ordered GaTe$_{0.5}$Se$_{0.25}$S$_{0.25}$ in Pm, #6 was studied in HSE06+D3, where its energy of mixing ΔE$_{mix}$ (reference states: Ga$_2$TeS and Ga$_2$TeSe, both in space group P2/m) equals 2.832 meV per atom.